We ran DFT-PBE on SrCoOS (Pmmm) and found that its longest S–neighbour distance in the first coordination sphere is 2.278 Å.
When Cu₄O₂SeS (P2, monoclinic) (-0.75% biaxial strain in the (001) plane) is calculated with DFT-PBEsol, the longest S–neighbour distance in the first coordination sphere is 2.275 Å.
We ran PBE+D3(BJ) on TaMo₃S₈ (Imm2, orthorhombic) (+0.5% uniaxial strain along [001]) and found that its longest S–neighbour distance in the first coordination sphere is 2.445 Å and its average transverse strain is -0.088 %.